DFT results

r²SCAN+rVV10 run on Fm-3m Ag(111) on P42/mbc SeO2(100) (remark: this method failed a lab check: work of separation) finished: work of separation = 0.360 J/m²
r²SCAN+rVV10 run on AlPO4(0001) [P3_121]/Sr4P2O(101) [I4/mmm] finished: work of separation = 2.20 J/m², minimum distance across the interface d_min = 2.16 angstrom, interfacial dipole energy = 3.06 eV
r²SCAN+rVV10 run on Pnma Ni2Si(001) on Fd-3m LaPt2(111) finished: work of separation = 3.25 J/m², minimum distance across the interface d_min = 2.42 angstrom, ΔΦ (film relative to the substrate) = 1.16 eV
r²SCAN+rVV10 with HSE06 band edges run on Y2O3(110) [Ia-3]/YAlO3(001) [Pnma] junction finished: valence band discontinuity ΔEv (positive if higher in the film) = 0.187 eV, conduction band discontinuity ΔEc (positive if higher in the film) = -1.49 eV
r²SCAN+rVV10 with HSE06 band edges run on AlGaN2(100) [Pmc2_1] [wurtzite (11-20)]/Si(110) [Fd-3m] junction, fit 2 finished: valence band discontinuity ΔEv (positive if higher in the film) = -2.39 eV, conduction band discontinuity ΔEc (positive if higher in the film) = 0.884 eV
r²SCAN+rVV10 with HSE06 band edges run on Fm-3m Au(110) on Pbam Pb3O4(100) (remark: this method failed a lab check: a barrier's change between two metals on one substrate) finished: electron Schottky barrier = 0.123 eV, hole Schottky barrier = 1.62 eV
r²SCAN+rVV10 run on Cmc21 BaMgF4(010) on Pm-3m BaSnO3(110) finished: work of separation = 0.976 J/m², minimum distance across the interface d_min = 2.56 angstrom, interfacial dipole energy = 0.133 eV
r²SCAN+rVV10 run on Au(100) [Fm-3m]/Ba2MgWO6(100) [Fm-3m], fit 2 finished: minimum distance across the interface d_min = 2.26 angstrom, interfacial dipole energy = 2.55 eV
r²SCAN+rVV10 with HSE06 band edges run on LaN(100) [Fm-3m]/LaAlO3(100) [Pm-3m] junction finished: valence band discontinuity ΔEv (positive if higher in the film) = 2.61 eV, conduction band discontinuity ΔEc (positive if higher in the film) = -1.62 eV
r²SCAN+rVV10 run on BaMg2P2(10-11) [P-3m1]/CdS(10-10) [P6_3mc] finished: work of separation = 0.760 J/m², minimum distance across the interface d_min = 2.54 angstrom, interfacial dipole energy = -1.73 eV
DFT-r2SCAN run on SrTi–a-HfO2 interface (remark: a learned potential made the glass) finished: work function Φ of the detached electrode = 2.78 eV, work of adhesion Wad for rigid separation = 2.94 J/m²
r²SCAN+rVV10 with HSE06 band edges run on W(110) on Y2SiO5(001) (X2 oxyorthosilicate structure) finished: electron Schottky barrier = 2.98 eV
HSE06 with r²SCAN's spin-orbit shift run on PdS2 on WTeSe finished: theoretical band gap of the bottom layer = 1.49 eV, theoretical band gap of the top layer = 2.21 eV
r²SCAN+rVV10 run on ZrB12(100) [Fm-3m]/YB12(100) [Fm-3m] finished: work of separation = 6.00 J/m², minimum distance across the interface d_min = 1.78 angstrom, ΔΦ (film relative to the substrate) = -0.968 eV
r²SCAN+rVV10 run on LaNi2(110) [Fd-3m]/Cu2ZnGeS4(110) [I-42m], fit 2 (remark: this method failed a lab check: work of separation) finished: work of separation = 2.65 J/m²
r²SCAN+rVV10 with HSE06 band edges run on P63/mmc Re(0001) on Fm-3m Na2Te(111) (remark: this method failed a lab check: a barrier's change between two metals on one substrate) finished: electron Schottky barrier = -0.0128 eV, hole Schottky barrier = 2.73 eV